According to HSE06, S substituting for Te (3-fold site) in Fe3Te4 [R-3] (1 in 16) (remark: doubtful: the cells may be in different spin or electronic states, so their differences needn't come from the stated change) has a total magnetic moment per cell of 32 μB and a largest atomic spin magnetic moment of 3.117 μB.

According to AK13, Sc-site vanadium (site 3 of 3) in B-type Sc2O3 (1/12 substitution) has a total magnetic moment per cell of 2 μB and a largest atomic spin magnetic moment of 1.918 μB.

According to HSE06, Sb-site Sn in ordered InP0.25As0.25Sb0.5 [P-4m2, #115] (1/8 substitution) (remark: doubtful) has a total magnetic moment per cell of 1 μB.

According to LAK, Ir substituting for W in scheelite-type BaWO4 [I41/a] (1 in 4) has a total magnetic moment per cell of 1 μB and a largest atomic spin magnetic moment of 0.489 μB.

According to r²SCAN+D4, a neutral vacancy on the Ga sublattice (next to 3 N and 1 P) in Ga6N2P3As [P3m1, #156] (48-atom host supercell) (remark: doubtful: the moment doesn't fit the electron count, so bands are partly filled on this k-mesh) has a total magnetic moment per cell of 1.447 μB and a largest atomic spin magnetic moment of 0.541 μB.

At the r2SCAN level, S-site Sb (next to 1 Cr, 2 Ga and 1 Mg) in MgCrGaS4 [Imma, #74] (1/16 substitution) (remark: doubtful: the moment doesn't fit the electron count, so bands are partly filled on this k-mesh) shows a total magnetic moment per cell of 11.67 μB and a largest atomic spin magnetic moment of 2.939 μB.

At the LDA level, Se-site Cl (site 1 of 5) in Zn6Se5Te [P3m1, #156] (20% Cl-doped) (remark: doubtful) shows a total magnetic moment per cell of 0.234 μB and a largest atomic spin magnetic moment of 0.066 μB.

According to N12, W-site Re in WAlO4 [Cmmm, #65] (1/4 substitution) has a total magnetic moment per cell of 0.998 μB.

According to r2SCAN, Hg-site Ir in α-HgS (1/12 substitution) has a total magnetic moment per cell of 1 μB and a largest atomic spin magnetic moment of 0.464 μB.

According to PBEsol+D3(BJ), Sb-site Sn in K4Cu2SbBi [Amm2, #38] (1/4 substitution) (remark: doubtful) has a total magnetic moment per cell of 0.500 μB and a largest atomic spin magnetic moment of 0.193 μB.

At the HLE17 level, S-site Sb (next to 6 Sr) in Sr4PbS5 [I4/mmm, #139] (1/25 substitution) shows a total magnetic moment per cell of 1 μB and a largest atomic spin magnetic moment of 0.329 μB.

At the HSE06 level, a neutral Li interstitial in In5AlSb6 [P3m1] (36-atom cell) (remark: doubtful) shows a total magnetic moment per cell of 0.000 μB and a largest atomic spin magnetic moment of 0.000 μB.

According to PBEsol+SOC, In-site Zn in InBiO4 [P2/c, #13] (1/4 substitution) has a total magnetic moment per cell of 1.073 μB, a largest atomic spin magnetic moment of 0.368 μB and a maximum absolute local orbital moment of 0.002 μB.

According to HSE06, F-site O (next to 1 Co) in BiCo2F9 [P321, #150] (1/27 substitution) (remark: not the ground state) has a total magnetic moment per cell of 19 μB and a largest atomic spin magnetic moment of 3.328 μB.

At the r2SCAN level, Ni substituting for Mn in Rb2MnF5 [P4/mmm] (1 in 4) (remark: doubtful: the moment doesn't fit the electron count, so bands are partly filled on this k-mesh) shows a total magnetic moment per cell of 2.366 μB and a largest atomic spin magnetic moment of 3.375 μB.

At the r2SCAN level, a neutral vacancy on the O sublattice (site 2 of 2) in ordered Sr0.5Ca0.5TiO3 [I-42m, #121] (40-atom host supercell) (remark: doubtful: the moment doesn't fit the electron count, so bands are partly filled on this k-mesh) shows a total magnetic moment per cell of 1.778 μB and a largest atomic spin magnetic moment of 0.190 μB.

According to r²SCAN+rVV10, W-site Al in NiWO4 [P2/c, #13] (12.5% Al-doped) (remark: not the ground state) has a total magnetic moment per cell of 17 μB and a largest atomic spin magnetic moment of 1.760 μB.

According to r²SCAN+rVV10, Nb-site Ge in scheelite LaNbO4 (1/8 substitution) has a total magnetic moment per cell of 1 μB and a largest atomic spin magnetic moment of 0.138 μB.

At the LDA+U level, Cu-site Li in CuSiO3 [Pmma, #51] (1/8 substitution) (remark: not the ground state) shows a total magnetic moment per cell of 6 μB and a largest atomic spin magnetic moment of 0.677 μB.

According to PBEsol, a neutral Se self-interstitial in ordered Hf0.5Ti0.5Se2 [Imma, #74] (24-atom host supercell) (remark: doubtful: the moment doesn't fit the electron count, so bands are partly filled on this k-mesh) has a total magnetic moment per cell of 1.444 μB and a largest atomic spin magnetic moment of 0.478 μB.

At the r2SCAN level, P substituting for C in RbCN4HO [P-1] (1 in 6) shows a total magnetic moment per cell of 1 μB and a largest atomic spin magnetic moment of 0.145 μB.

At the r2SCAN level, a neutral Co vacancy in WMoIr3Co3 [P-6m2] (24-atom cell) (remark: doubtful) shows a total magnetic moment per cell of 10.35 μB.

At the TASK level, Au substituting for Mo (site 1 of 2) in β-MgMoO4 [C2/m] (1 in 4) shows a total magnetic moment per cell of 2.998 μB and a largest atomic spin magnetic moment of 0.732 μB.

According to r2SCAN, a neutral Na vacancy (site 1 of 4) in Na4TiO4 [P-1] (36-atom cell) has a total magnetic moment per cell of 1 μB and a largest atomic spin magnetic moment of 0.279 μB.